Computed values

We ran PBEsol+DMFT on monoclinic Sc2MnFeCoAl in P21/m (superlattice period 1 + 1) and found that its largest long-lived d-shell local moment in the paramagnetic state is 1.416 μB, its max. instantaneous d moment is 2.421 μB and its quasiparticle mass enhancement factor m*/m_b is 2.303.